Simulation summary

Crystal; System; Method; Remark; Result
clean Si(001)-2×1, strained by +3.0% in its plane; "reaction SiH2Cl2(g) → SiH2Cl* + Cl* (dissociative adsorption; the two halves go to facing atoms of two dimer rows) at whichever two nearby dimer atoms give the lowest path (bare Si and bare Si), 2.51 nm² cell"; r2SCAN+rVV10; "not checked against measurements; a bare dimer is flat rather than buckled in some state; on this stretched face a flat dimer may be lower; the surface has already gained unpaired spins"; adsorption energy before reaction (negative if bound) -0.46 eV
α-cristobalite SiO2(101) with 4.9 single Si-OH groups per nm²; "reaction Hf-O-H* + Zr(NMe2)4 → Hf-O-Zr(NMe2)3* + HNMe2 (next cycle's ligand exchange; following O-H* + HfCl4 → O-HfCl3* + HCl and then O-HfCl3* + H2O → O-HfCl2(OH)* + HCl and then O-HfCl2(OH)* + H2O → O-HfCl(OH)2* + HCl and then O-HfCl(OH)2* + H2O → O-Hf(OH)3* + HCl; the grafted Hf is bonded to one O and one OH of the surface), surface cell area 1.63 nm²"; ωB97M-V//r2SCAN+rVV10; not checked against measurements; "adsorption energy before reaction (negative if bound) -2.31 eV; reaction energy (from the separated reactants to the separated products) -1.63 eV; reaction energy (from the separated reactants to the separated products, at the best site found) -1.74 eV; reaction energy (from the separated reactants to the adsorbed products, before desorption) -3.07 eV; desorption energy of the gaseous product 1.44 eV"